formula  symmetry  system  method  remark  result
PtNiGe2  Pmc21  -  DFT (r2SCAN)  -  near-Fermi-level density of states (DOS, window half-width ≈ 0.4 eV) 0.296 states/eV per atom
orthorhombic Sn₂CuPd  Pmma, #51  -  DFT (r2SCAN)  -  near-Fermi-level density of states (DOS, window half-width ≈ 0.4 eV) 0.369 states/eV per atom
orthorhombic PtMnTeSe  Pmma, #51  1 + 1 superlattice  DFT (r2SCAN)  not the ground state  near-Fermi-level density of states (DOS, window half-width ≈ 0.4 eV) 0.498 states/eV per atom; spin polarisation in the vicinity of the Fermi level 1.80 %; largest local spin magnetic moment μ_spin 3.724 μ_B
AuNiPdSn  P3m1  -  WC  -  near-Fermi-level density of states (DOS, window half-width ≈ 0.4 eV) 0.512 states/eV per atom
orthorhombic SnPdAg₂  Pmn2₁, #31  -  DFT-LDA  -  near-Fermi-level density of states (DOS, window half-width ≈ 0.4 eV) 0.353 states/eV per atom
HfZrCN  Pm  2 + 2 superlattice  DFT (PBE)  -  near-Fermi-level density of states (DOS, window half-width ≈ 0.4 eV) 0.249 states/eV per atom
Ti2Zr2SiGe  Amm2  1 + 1 superlattice  LDA (VWN)  -  near-Fermi-level density of states (DOS, window half-width ≈ 0.4 eV) 1.126 states/eV per atom
monoclinic Nb₄Ta₂C₃N₃  Pc, #7  2 + 2 superlattice  DFT (PBE)  -  near-Fermi-level density of states (DOS, window half-width ≈ 0.4 eV) 0.525 states/eV per atom
NiAs-type nickel selenide  -  -  DFT (PBE)  -  near-Fermi-level density of states (DOS, window half-width ≈ 0.4 eV) 0.735 states/eV per atom
monoclinic TiHfSi₂  P2₁/c, #14  2 + 2 superlattice  DFT (r2SCAN)  -  near-Fermi-level density of states (DOS, window half-width ≈ 0.4 eV) 0.323 states/eV per atom
monoclinic NiCoPd₂Ge₂Si₂  Pm, #6  1 + 1 superlattice  DFT (PBEsol)  -  near-Fermi-level density of states (DOS, window half-width ≈ 0.4 eV) 0.314 states/eV per atom
monoclinic Pd₂PtNiSi₄  Pm, #6  1 + 1 superlattice  DFT (PBE)  -  near-Fermi-level density of states (DOS, window half-width ≈ 0.4 eV) 0.284 states/eV per atom
RuCo4  C2/m  -  DFT (r2SCAN)  -  near-Fermi-level density of states (DOS, window half-width ≈ 0.4 eV) 0.868 states/eV per atom; spin polarisation in the vicinity of the Fermi level -36.68 %; largest local spin magnetic moment μ_spin 1.937 μ_B
Li4In2SbAs  P4/mmm  1 + 1 superlattice  revPBE  doubtful  near-Fermi-level density of states (DOS, window half-width ≈ 0.4 eV) 0.279 states/eV per atom
trigonal Mo₂Hf₂CN₃  P3m1, #156  -  DFT (PBEsol)  doubtful  near-Fermi-level density of states (DOS, window half-width ≈ 0.4 eV) 0.585 states/eV per atom
orthorhombic PdIr  Pmmn, #59  2 + 2 superlattice  DFT (PBEsol)  -  near-Fermi-level density of states (DOS, window half-width ≈ 0.4 eV) 1.140 states/eV per atom; orientationally averaged unscreened plasma frequency 6.012 eV; ρ × λ (directional average) 6.232 10⁻¹⁶ Ω m²
orthorhombic AlMgIr₂Y₂  Pmma, #51  2 + 2 superlattice  rev-vdW-DF2  -  near-Fermi-level density of states (DOS, window half-width ≈ 0.4 eV) 0.647 states/eV per atom
monoclinic W₂NbTaC₂N₂  Pm, #6  2 + 2 superlattice  DFT (r2SCAN)  -  near-Fermi-level density of states (DOS, window half-width ≈ 0.4 eV) 0.114 states/eV per atom
orthorhombic TiWO₄  Cmmm, #65  -  DFT (PBE)  -  near-Fermi-level density of states (DOS, window half-width ≈ 0.4 eV) 0.568 states/eV per atom
orthorhombic WSiGe  Cmmm, #65  1 + 1 superlattice  DFT (PBEsol)  -  near-Fermi-level density of states (DOS, window half-width ≈ 0.4 eV) 0.192 states/eV per atom
monoclinic SnInAg₂  P2/m, #10  1 + 1 superlattice  WC  -  near-Fermi-level density of states (DOS, window half-width ≈ 0.4 eV) 0.337 states/eV per atom
monoclinic ZrHfC₂  C2/m, #12  -  PBEsol+SOC  -  near-Fermi-level density of states (DOS, window half-width ≈ 0.4 eV) 0.152 states/eV per atom
monoclinic MoW₃  P2/m, #10  -  PW91  -  near-Fermi-level density of states (DOS, window half-width ≈ 0.4 eV) 0.526 states/eV per atom
fcc platinum  -  -  WC  doubtful  near-Fermi-level density of states (DOS, window half-width ≈ 0.4 eV) 1.510 states/eV per atom